Simulation summary

Li3Ce2NpS6 [C2/m]
functional: r²SCAN
theoretical Eg: 0.7 eV

RbNa2Sn2Cl7 [Imm2]
functional: HSE
theoretical Eg: 2.6 eV

6H-CdI2 [P3m1]
functional: GW (G₀W₀@r²SCAN)
theoretical Eg: 3.7 eV
experiment: CdI2 (phase not stated): band gap = 3.1 eV (bulk)

C₁₁H₁₀F₂O₂ [P-1]
functional: r²SCAN+rVV10
theoretical Eg: 2.6 eV